[GGA-PBEsol] 3C-silicon carbide, Be_Si, charge -2: d_Be–C (4 nearest C) = 1.89 Å, Be–C bond-stretching stiffness for each of the 4 C atoms closest to Be = 3.0 eV/Å²